Calculated properties

formula  space group  case  functional  result
Cu3 Mo1  Fm-3m  -  HSE06  lowest optical phonon at the zone centre (negative if imaginary) 174.4 cm⁻¹
ordered Mg0.4Cd0.2Zn0.4Se  R3m  -  PET-OMat-S (machine-learned potential)  lowest optical phonon at the zone centre (negative if imaginary) 31.20 cm⁻¹
ZrS2 (zirconium(IV) sulfide)  Fd-3m  -  MACE-MPA-0 (machine-learned potential)  lowest optical phonon at the zone centre (negative if imaginary) 45.46 cm⁻¹
Cu1 Ga1 Mg4  I422  +1.5% biaxial strain in the (100) plane  PET-MAD-S 1.6 (machine-learned potential)  lowest optical phonon at the zone centre (negative if imaginary) 114.1 cm⁻¹
Hf1 Lu1 N1  P-6m2  -  HSE06  lowest optical phonon at the zone centre (negative if imaginary) 56.62 cm⁻¹
Sr2PtH4  I4/mmm  -2% biaxial strain in the (001) plane  r2SCAN  lowest optical phonon at the zone centre (negative if imaginary) 88.52 cm⁻¹
Co2 Mn1 Sn3  Cmmm  +1% biaxial strain in the (100) plane  PET-OMat-S (machine-learned potential)  lowest optical phonon at the zone centre (negative if imaginary) 74.02 cm⁻¹
Al1 In2 Mg1  I-4m2  +1.5% biaxial strain in the (001) plane  PBEsol  lowest optical phonon at the zone centre (negative if imaginary) 83.93 cm⁻¹
orthorhombic germanium monosulfide  Pnma  -1.6% uniaxial strain along [001]  r2SCAN+rVV10  lowest optical phonon at the zone centre (negative if imaginary) 45.40 cm⁻¹
Mg3V2O8 (magnesium orthovanadate)  Cmce  +1.5% biaxial strain in the (100) plane  PBEsol  lowest optical phonon at the zone centre (negative if imaginary) 137.8 cm⁻¹; mean electronic relative permittivity 3.779; long-wavelength refractive index (mean over directions) 1.944
Cl2 Rb1  I4/mmm  -  PBEsol  lowest optical phonon at the zone centre (negative if imaginary) 23.78 cm⁻¹
Sn8PbSi  I-4  -  LDA  lowest optical phonon at the zone centre (negative if imaginary) 50.84 cm⁻¹
ordered Ga0.5Al0.5Se  P-6m2  -  PET-OMAD-S+D3(BJ) (machine-learned potential)  lowest optical phonon at the zone centre (negative if imaginary) 26.98 cm⁻¹
ZrCu2Sn2  I4/mmm  -  PBEsol  lowest optical phonon at the zone centre (negative if imaginary) 48.18 cm⁻¹
Cd4 S6 Se1 Zn3  R3m  at 3 GPa  MACE-MPA-0 (machine-learned potential)  lowest optical phonon at the zone centre (negative if imaginary) 20.52 cm⁻¹
Mn3FeAl4  P4/mmm  -  SevenNet-0 (machine-learned potential)  lowest optical phonon at the zone centre (negative if imaginary) 105.5 cm⁻¹
Cu2 In1  Fd-3m  -  HISS  lowest optical phonon at the zone centre (negative if imaginary) 68.56 cm⁻¹
beta1-Cu3Al  Fm-3m  +2% biaxial strain in the (111) plane  EAM (force field)  lowest optical phonon at the zone centre (negative if imaginary) 143.6 cm⁻¹
Mo2Sn3Si  Fmm2  -  PET-OMat-S (machine-learned potential)  lowest optical phonon at the zone centre (negative if imaginary) 107.2 cm⁻¹
Nb1 Ni1  P4/mmm  -  PBEsol  lowest optical phonon at the zone centre (negative if imaginary) 186.6 cm⁻¹
hexagonal dinickel silicide  -  -  PET-OMat-S (machine-learned potential)  lowest optical phonon at the zone centre (negative if imaginary) 107.8 cm⁻¹
Ga1 S6 Sc1 Zn3  R3m  -  PBEsol  lowest optical phonon at the zone centre (negative if imaginary) 38.63 cm⁻¹
L21 Co2FeAl  -  -1% biaxial strain in the (001) plane  r2SCAN  lowest optical phonon at the zone centre (negative if imaginary) 255.8 cm⁻¹
Cl2 H1 K1  I4/mcm  -  PET-MAD-S 1.6 (machine-learned potential)  lowest optical phonon at the zone centre (negative if imaginary) 74.18 cm⁻¹